{"compound": "reaction Zr(CH3CH(CH2)CH3)I3* + H* → ZrI3* + CH3CH(CH3)CH3* on Al-terminated D023-ZrAl3(110)", "method": "rev-vdW-DF2", "length of the breaking Zr-C bond in the transition state [angstrom]": 2.45, "d(C–H) at the transition state for the incipient bond [angstrom]": 1.55, "rigid-slab imaginary frequency at the first-order saddle point, given as a positive number [1/cm]": 859, "q_ads(TS), net Bader charge [e]": -1.30, "zero-point energy contribution to the forward activation barrier [eV]": -0.01}